When a 2D form of TaS₂ (uniaxially strained in-plane by +1.2%, normal to a shortest lattice vector) is calculated with DFT (r2SCAN), the electron work function is 6.07 eV.